When the tantalum niobium phosphide TaNbP$_2$ (space group Pm, No. 6) is calculated with PET-OMAD-S (machine-learned potential), the mixing enthalpy with respect to Cmcm TaP and Cmcm NbP is -0.711 meV/atom.